DFT results

According to PBE, Ga$_{2}$Ni$_{2}$Sn (No. 127) (lattice parameters set to Hf$_{2}$Ni$_{2}$Sn values) has a mean nearest-neighbour distance of 2.665 Å and a Ga-site bond length averaged over the 6 nearest neighbours of 2.673 Å.
According to PBE, SnSe$_{2}$ (No. 122) (lattice parameters set to GeSe$_{2}$ values) has a mean nearest-neighbour distance of 2.551 Å and a Sn-site bond length averaged over the 4 nearest neighbours of 2.551 Å.
At the PBE level, a 2D sheet of ordered In$_{0.5}$Ga$_{0.5}$Se (biaxially strained in plane by +0.75%) shows a mean nearest-neighbour distance of 2.599 Å, an out-of-plane distance between the outermost atoms of 5.097 Å, a smallest first-neighbour distance of gallium of 2.551 Å and a maximum distance from Ga to its first-shell neighbors of 2.646 Å.
According to PBE, a 2D sheet of MoZrTaS$_{6}$ has a mean nearest-neighbour distance of 2.481 Å, an out-of-plane distance between the outermost atoms of 3.023 Å, an a of 5.966 Å and a S-site bond length averaged over the 3 nearest neighbours of 2.499 Å.
According to r2SCAN+D3(BJ), ordered In$_{0.25}$Ga$_{0.75}$Te (No. 156) (lattice parameters set to InGa$_{3}$Se$_{4}$ values) has a mean nearest-neighbour distance of 2.519 Å and a Te-site bond length averaged over the 3 nearest neighbours of 2.609 Å.
According to PBEsol, ordered ZnS$_{0.4}$Te$_{0.6}$ (No. 160) (ε = -2.25% along [1-100], all other strain components zero) has a mean nearest-neighbour distance of 2.421 Å, a smallest first-neighbour distance of zinc of 2.301 Å and a maximum distance from Zn to its first-shell neighbors of 2.614 Å.
According to PBE, PtAgCu$_{3}$ (No. 8) (+2.25% [010]/[001] shear strain) has a mean nearest-neighbour distance of 2.560 Å, a smallest first-neighbour distance of platinum of 2.560 Å and a maximum distance from Pt to its first-shell neighbors of 2.868 Å.
At the PBE level, AlF$_{3}$ (No. 167) (lattice parameters set to RhF$_{3}$ values) shows a mean nearest-neighbour distance of 1.854 Å and an Al-site bond length averaged over the 6 nearest neighbours of 1.854 Å.
According to PBEsol, In2Al2BAs5 (Cm) (-3% biaxial strain in the (001) plane, other dimensions held) has a mean nearest-neighbour distance of 2.302 Å, a smallest first-neighbour distance of arsenic of 2.050 Å and a maximum distance from As to its first-shell neighbors of 2.589 Å.
According to LDA, Ag$_{2}$BiAsO$_{6}$ (No. 146) (lattice parameters set to Ag$_{2}$BiSbO$_{6}$ values) has a mean nearest-neighbour distance of 1.990 Å and an As-site bond length averaged over the 6 nearest neighbours of 1.891 Å.
According to PBEsol, ordered Mg$_{0.25}$Zn$_{0.75}$O (No. 8) (+2.4% biaxial (100) strain at constant perpendicular cell length) has a mean nearest-neighbour distance of 1.998 Å, a smallest first-neighbour distance of zinc of 1.991 Å and a maximum distance from Zn to its first-shell neighbors of 2.020 Å.
At the PBE+D3(BJ) level, NiSbTe$_{4}$ (No. 10) (ε = +1.6% along [100], all other strain components zero) shows a mean nearest-neighbour distance of 2.703 Å, a smallest first-neighbour distance of nickel of 2.632 Å and a maximum distance from Ni to its first-shell neighbors of 2.653 Å.
According to r2SCAN, ordered Ge$_{0.5}$Si$_{0.5}$O$_{2}$ (No. 3) (ε = -1.5% along [001], all other strain components zero) has a mean nearest-neighbour distance of 1.651 Å, a smallest first-neighbour distance of oxygen of 1.615 Å and a maximum distance from O to its first-shell neighbors of 1.742 Å.
According to PBE, TaVO$_{5}$ (No. 11) (+1.12% [010]/[001] shear strain) has a mean nearest-neighbour distance of 1.796 Å, a smallest first-neighbour distance of oxygen of 1.604 Å and a maximum distance from O to its first-shell neighbors of 2.016 Å.
At the PBEsol level, CaBr$_{2}$ (No. 58) (lattice parameters set to CaCl$_{2}$ values) shows a mean nearest-neighbour distance of 2.771 Å and a Br-site bond length averaged over the 3 nearest neighbours of 2.776 Å.
According to LDA, orthorhombic NiSi (No. 62) (+4.5% [010]/[100] shear strain) has a mean nearest-neighbour distance of 2.242 Å, a smallest first-neighbour distance of silicon of 2.242 Å and a maximum distance from Si to its first-shell neighbors of 2.686 Å.
According to r2SCAN, RuIr (No. 166) (+2.4% [0001]/[1-100] shear strain) has a mean nearest-neighbour distance of 2.686 Å, a smallest first-neighbour distance of iridium of 2.686 Å and a maximum distance from Ir to its first-shell neighbors of 2.732 Å.
According to PBEsol, Mn$_{3}$Ag$_{2}$Cu$_{5}$ (No. 123) has a mean nearest-neighbour distance of 2.577 Å, an a of 2.820 Å, a cell parameter along the c axis of 16.61 Å and a Cu-site bond length averaged over the 12 nearest neighbours of 2.671 Å.
At the PBEsol level, IrCo$_{2}$Ni (No. 187) (lattice parameters set to FeCo$_{2}$Ni values) shows a mean nearest-neighbour distance of 2.410 Å and an Ir-site bond length averaged over the 12 nearest neighbours of 2.498 Å.
According to PBEsol, CoCuSi$_{2}$ (No. 26) (+2.25% biaxial (001) strain at constant perpendicular cell length) has a mean nearest-neighbour distance of 2.301 Å, a smallest first-neighbour distance of cobalt of 2.263 Å and a maximum distance from Co to its first-shell neighbors of 2.381 Å.
At the PBE level, Hf$_{2}$Zr$_{4}$C$_{3}$N$_{3}$ (No. 12) (+2.4% biaxial (100) strain at constant perpendicular cell length) shows a mean nearest-neighbour distance of 2.317 Å, a smallest first-neighbour distance of zirconium of 2.323 Å and a maximum distance from Zr to its first-shell neighbors of 2.394 Å.
According to PBE, AgCrSe2 (R3m) (+3% biaxial strain in the (11-20) plane, other dimensions held) has a mean nearest-neighbour distance of 2.589 Å, a smallest first-neighbour distance of chromium of 2.560 Å and a maximum distance from Cr to its first-shell neighbors of 2.634 Å.
At the PBEsol level, TiAl$_{3}$ (No. 221) (lattice parameters set to HfAl$_{3}$ values) shows a mean nearest-neighbour distance of 2.872 Å and a Ti-site bond length averaged over the 12 nearest neighbours of 2.872 Å.
At the PBEsol level, LiNbO$_{3}$ (No. 99) (+2.25% [001]/[110] shear strain) shows a mean nearest-neighbour distance of 1.920 Å, a smallest first-neighbour distance of oxygen of 1.792 Å and a maximum distance from O to its first-shell neighbors of 2.098 Å.